Simulation summary

Task: estimate the HSE06 hybrid DFT result for BaN₆ [#12].
Answer: calculated E_gap 4.6 eV

Task: estimate the r²SCAN+rVV10 with independent particles and r²SCAN+rVV10's gap, where absorption reaches 1 per μm result for MgNaAs [#129].
Answer: photon energy at α = 1 × 10⁴ cm⁻¹ 1.75 eV

Q: What does r²SCAN+rVV10 give for CoKO₂ [#194]?
A: The E_f is -1.5 eV atom⁻¹.

Q: What does r2SCAN meta-GGA give for ThY [#187]?
A: The E_f is 0.1 eV atom⁻¹.

Q: What does r2SCAN meta-GGA give for ZnRbP [#194] (carriers: holes, per-atom: 0.05)?
A: The r2SCAN Tc for p-type doping of 0.05 holes per atom is 0.0 K, the superconducting Tc from an anisotropic r2SCAN calculation at a hole concentration of 0.05 per atom is 0.0 K, the EPC constant λ at a p-type doping level of 0.05 holes/atom (r2SCAN) is 0.29 and the r2SCAN ωln for hole doping of 0.05 per atom is 20.0 meV.

Task: estimate the r2SCAN meta-GGA result for CaC₄O₄ [#15].
Answer: E_f -1.2 eV atom⁻¹

Q: What does r²SCAN+D4 give for TaNbO3Cl4 [P1] (remark: without LO-TO splitting)?
A: The ω_max(Γ) is 811 cm^-1.

Q: What does DFT (PBEsol) give for epsilon carbide (Fe₃C)?
A: The mean spin polarization of the phonon-limited electrical conductivity is 59 %, the max. current spin polarization P_max over all directions (e–ph scattering only) is 63 %, the magnitude of the mean phonon-limited current spin polarization is 59 % and the e-ph-limited resistivity at 300 K, minimised over current direction is 17.06 μΩ-cm.

Task: estimate the r²SCAN+rVV10 result for Pb₂CO₃I₂ [#14].
Answer: orientation-averaged dn/dp 36.02 10⁻³ per GPa, maximum stress-optic constant C 29.5 per TPa, maximum acousto-optic figure of merit M2 for longitudinal waves 117 10⁻¹⁵ s³/kg and maximum Brillouin figure of merit n⁷p²/(ρv) 924.5 10⁻⁹ m² s/kg

Task: estimate the r²SCAN, for the best-conducting or the mean polarisation result for Ti₅Sr₄P₂O₉ [#127] (wavelength: 555, thickness: 200) (remark: above a zero of ε1 at 1.61 eV that is too damped to count).
Answer: energy of the first plasmon for the polarisation of highest conductivity or averaged over polarisations 13.31 eV

Task: estimate the r2SCAN meta-GGA result for TlPb2Te2Br [Immm].
Answer: E_f -0.6 eV atom⁻¹

Task: estimate the r2SCAN meta-GGA result for ThGa2 [I41/amd].
Answer: calculated E_gap 0.0 eV
In the lab, it shows a band gap of 0 eV (Cc type, tetragonal, a metal, no gap).